First-principles data

Al4N3P [Cmc21], neutral N vacancy (site 1 of 2), 48-atom cell, from the pure elements by r2SCAN meta-GGA -> defect formation energy 4.40 eV
As4 Ca2 Cu1 Pt3 [No. 115], neutral copper antisite on the arsenic site (site 1 of 3), 30-atom cell by HSE06 hybrid DFT -> density of states within about 0.4 eV of the Fermi level 0.317 states/eV per atom
Y2NBi [P4/nmm], (100) surface, 4.5 Å film by MACE-MPA-0 (machine-learned potential) -> surface energy 0.81 J/m2
KLiTa2O6 [R3] by SevenNet-l3i5+D3(BJ) (machine-learned potential) -> volume 12.4 Å³/atom
Al1 Ga2 P3 [No. 6], neutral vacancy on the aluminum sublattice (site 2 of 2), 24-atom cell, from the pure elements by r2SCAN meta-GGA -> defect formation energy 5.19 eV
Pd2AgSn [P4/mmm], Zn substituting for Pd, 1 in 16 by r2SCAN meta-GGA -> density of states within about 0.4 eV of the Fermi level 0.429 states/eV per atom
B1 Fe1 Ir1, film, in (100) orientation,, about 8 Å thick (on the ordered crystal's own axes), with Co for the outermost Fe by HSE06 hybrid DFT (remark: doubtful) -> work function 4.97 eV
MnHgC4N4Se4 [P1], S substituting for Se, 1 in 8 by r2SCAN meta-GGA -> net spin moment of the cell 10 μB, largest spin moment on one atom 4.116 μB
Ag7 Al1 [No. 2] by r2SCAN meta-GGA -> lattice constant a 4.998 Å, lattice constant b 5.004 Å, lattice constant c 5.772 Å
Al7 Co1 Ir8 [No. 139], close pair by CHGNet 0.3.0 (machine-learned potential) -> interaction energy of the pair (negative for attraction) 0.075 eV
C2 Mn1 Ru1 Y1 [No. 119], iron incorporated on the ruthenium sublattice, 1 in 5 by SOGGA (remark: doubtful) -> net spin moment of the cell 2.913 μB
full-Heusler MnCo2Al, gallium incorporated on the manganese sublattice, 1 in 8 by DFT (PBEsol) -> substitution energy -0.31 eV